According to PBEsol+SOC, FeC2N2SeS in Cm, monoclinic (remark: not the ground state) has a magnetic moment of 0.57 μB per atom.
According to AM05, VMn2Zn in P4/mmm (remark: doubtful) has a magnetic moment of 0.84 μB per atom.
According to HSEsol, CaReF6 in R-3, rhombohedral ((11-20) biaxial strain, ε = +2%) has a magnetic moment of 0.38 μB per atom.
According to DFT (LDA), Ta2Fe2Ir3Rh in Fmmm has a magnetic moment of 0.32 μB per atom.
At the optB88-vdW level, Na2RuBr6 in R-3 shows a magnetic moment of 0.22 μB per atom.
At the DFT-HSE06 level, Fr2CsCuF6 in Fm-3m shows a magnetic moment of 0.20 μB per atom.
At the TPSS level, Hf2VS3Se3 in R3, rhombohedral shows a magnetic moment of 0.12 μB per atom.
At the DFT-PBEsol level, ScFePt2 in C2/m shows a magnetic moment of 0.69 μB per atom.